amorphous In-Zn oxide (In:Zn = 5:1), O atom (bonded to 4 In; 3.72 Å from the defect) at an O vacancy holding one H (charge +1; as H on metal; the missing O was bonded to 3 In and 1 Zn; nearest metals In at 2.1 Å, In at 2.2 Å, In at 2.6 Å, Zn at 3.3 Å and In at 3.4 Å) by LAK on r²SCAN geometries (remark: such values missed their lab check; a learned potential made the glass) -> electric quadrupole coupling constant C_Q of the O-17 nucleus -2.28 MHz
Ga<sub>2</sub>O<sub>3</sub> in the amorphous phase, O atom (bonded to 3 Ga; 2.99 Å from the defect) at an O vacancy holding one H (charge -1; as H on metal; the missing O was bonded to 3 Ga; nearest metals Ga at 1.5 Å, Ga at 1.7 Å, Ga at 2.0 Å, Ga at 3.1 Å and Ga at 3.3 Å) by DFT-r2SCAN (remark: such values missed their lab check; a learned potential made the glass; metals trap two of the electrons) -> electric quadrupole coupling constant C_Q of the O-17 nucleus 5.26 MHz, quadrupolar asymmetry 0.05
amorphous mixed oxide of indium, gallium and zinc in the atomic proportions 3:2:1, O atom (bonded to 3 In and 1 Ga; 2.95 Å from the defect) at interstitial H (charge -1; as H on metal; nearest metals In at 1.8 Å, Ga at 2.5 Å, Zn at 2.7 Å, In at 3.0 Å and Ga at 3.1 Å) by HSE06 on r²SCAN geometries (remark: such values missed their lab check; a learned potential made the glass; usually not the lowest form at this charge) -> electric quadrupole coupling constant C_Q of the O-17 nucleus 2.03 MHz
amorphous mixed oxide of indium, gallium and zinc in the atomic proportions 1:2:1, O atom (bonded to 1 In, 1 Ga and 1 Zn; 2.62 Å from the defect) at interstitial H (charge -1; as H on metal; nearest metals Ga at 1.6 Å, Zn at 2.6 Å, Ga at 2.8 Å, Zn at 2.9 Å and In at 3.0 Å) by DFT-r2SCAN (remark: such values missed their lab check; a learned potential made the glass; usually not the lowest form at this charge; includes a lasting rearrangement of the glass; the sign means little, as η is near 1) -> electric quadrupole coupling constant C_Q of the O-17 nucleus 5.23 MHz, quadrupolar asymmetry 0.90